Calculated properties

According to DFT-r2SCAN, Sc5Mg2Co2Pd (P4/mbm) has a formation energy of -0.27 eV/atom.
According to DFT-r2SCAN, tetragonal PdRhNb2 (#123) has a formation energy of -0.37 eV/atom.
According to r²SCAN+rVV10, monoclinic HgKIBr2 (#11) has a formation energy of -1.03 eV/atom.
According to r²SCAN+U, rhombohedral NpZn3Cs2F12 (#166) has a formation energy of -3.08 eV/atom.
According to DFT-r2SCAN, tetragonal ZnNiZr4 (#97) has a formation energy of -0.22 eV/atom.
At the DFT-r2SCAN level, orthorhombic Sn4MgY4 (#62) shows a formation energy of -0.80 eV/atom.
According to DFT-r2SCAN, cubic CuTlRb2F6 (#225) has a formation energy of -2.35 eV/atom.
According to r²SCAN+rVV10, monoclinic RhSr2As2 (#12) has a formation energy of -1.02 eV/atom.
At the r²SCAN+rVV10 level, monoclinic Ga2S3 (#8) shows a formation energy of -0.80 eV/atom. In the lab, Ga2S3 (Cc) shows a formation enthalpy of -516.3 kJ/mol (298 K).
According to r²SCAN+rVV10, CsRbAsP2 (Fmmm) has a formation energy of -0.58 eV/atom.
According to r²SCAN+U, FrV(SO4)2 (P-3) has a formation energy of -1.97 eV/atom.
According to DFT-r2SCAN, Y3AgAu (Cmcm) has a formation energy of -0.49 eV/atom.
At the r²SCAN+rVV10 level, monoclinic BeTlCsBr4 (#11) shows a formation energy of -1.42 eV/atom.
According to DFT-r2SCAN, monoclinic Sn2Cr3Se8 (#12) has a formation energy of -0.63 eV/atom.
According to DFT-r2SCAN, orthorhombic AgPt (#59) has a formation energy of -0.04 eV/atom.
According to DFT-r2SCAN, tetragonal NiNb4B (#124) has a formation energy of -0.33 eV/atom.
According to r²SCAN+rVV10, orthorhombic Bi2PtBa (#65) has a formation energy of -0.75 eV/atom.
According to DFT-r2SCAN, tetragonal Rh4Ta3LiSb4 (#121) has a formation energy of -0.65 eV/atom.
According to DFT-r2SCAN, CoGa2 (Fddd) has a formation energy of -0.14 eV/atom.
According to DFT-r2SCAN, monoclinic Al4Au2Y3 (#12) has a formation energy of -0.75 eV/atom.
According to DFT-r2SCAN, monoclinic Rb2ZnC2O6 (#12) has a formation energy of -1.71 eV/atom.
According to DFT-r2SCAN, monoclinic Pm3PrCe2N6 (#12) has a formation energy of -1.67 eV/atom.
At the DFT-r2SCAN level, monoclinic Pd2Ni2TiZrHfAs4 (#6) shows a formation energy of -0.82 eV/atom.
According to DFT-r2SCAN, cubic MgSr7 (#225) has a formation energy of 0.04 eV/atom.